Calculated properties

Task: estimate the LDA result for WSiGe [Cmmm, #65] (superlattice with a 1 + 1 repeat).
Answer: mean distance from Ge to its 10 nearest neighbours 2.650 Å